With hybrid DFT (HSE06), we obtain for a neutral vacancy on the Pb sublattice in PbCdSe₂ (R3m, No. 160) (supercell of 28 atoms) a calculated largest gap near E_F of 1.875 eV and a calculated electronic gap between occupied and empty levels of 0.000 eV.

Calculations on Ir at the Cu position in 2H-ScCuO₂ (sublattice concentration 1/8) with DFT-PBEsol (remark: doubtful: differences from other cells or methods may come from unequal k-meshes, smearings or other settings) yield a highest spin magnetic moment among all atomic sites of 1.017 Bohr magnetons.

Calculations on C₇NH₃S (P1, No. 1) with r2SCAN+rVV10 (remark: doubtful: this method may have relaxed the cell to another structure than the given one) yield a calculated energy band gap of 1.51 eV.

Calculations on a 2D form of CuF₃ with DFT (r2SCAN) yield a highest spin magnetic moment among all atomic sites of 1.204 Bohr magnetons.

Calculations on the (110) facet of Ti₂CrRh (P4/mmm, No. 123) (6.4 Å thick film) with DFT (LDA) yield a calculated energy band gap of 0.00 eV.

With DFT-PBEsol, we obtain for CoAsO₄ (Imma, No. 74) a lowest zone-centre optic mode frequency (negative when imaginary) of 151.8 cm-1.

With LAK, we obtain for the (001) facet of huanzalaite (MgWO₄) (7.4 Å thick film) a VBM depth below vacuum of 7.28 eV.

With HSEsol, we obtain for Mn₂Fe₃Pt₂Ni₃ (P4mm, No. 99) (remark: not the ground state) a density of electronic states g(E) within roughly 0.2 eV on either side of the Fermi level of 0.268 states/eV per atom, a spin polarization P close to the Fermi level of -15.41 % and a highest spin magnetic moment among all atomic sites of 4.286 Bohr magnetons.

Calculations on Pb at the Al position (site 2 of 3) in GaAlP₂ (C2, No. 5) (sublattice concentration 1/9) with hybrid DFT (HSE06) (remark: doubtful: it includes the strain energy of another functional's geometry) yield a substitution energy of 3.07 eV.

Calculations on Cl at the Se position in Rh₂AgSe₄ (I4₁/amd, No. 141) (sublattice concentration 1/16) with hybrid DFT (HSE06) yield a substitution energy of -0.48 eV.

Calculations on a 2D form of AuCoF₆ (P-1, No. 2) (3L) with DFT (r2SCAN) yield a VBM depth below vacuum of 8.69 eV.

With r2SCAN+D3(BJ), we obtain for a 2D form of ThOPo (P4/nmm, No. 129) (2L) a m_e* of 0.30 m0.

Calculations on K₃Nb₂BiO₉ (P-3m1, No. 164) with DFT (r2SCAN) yield a cell parameter a of 5.727 Å and a lattice parameter c of 7.019 Å.

Calculations on Br at the Se position in Ag₃NO₃Se (R3c, No. 161) (sublattice concentration 1/4) with hybrid DFT (HSE06) (remark: doubtful: it includes the strain energy of another functional's geometry) yield a substitution energy of 6.43 eV.

Calculations on a neutral vacancy on the Te sublattice (next to 2 Cd and 2 Hg) in CdHg₃Te₄ (P-4m2, No. 115) (32-atom cell, μ_i = μ_i(pure element)) with hybrid DFT (HSE06) (remark: doubtful: it includes the strain energy of another functional's geometry) yield an energy of formation of 2.42 eV.

Calculations on NbVO5 (Pmn21) with DFT-PBEsol yield a heat of formation of -2.49 eV/atom.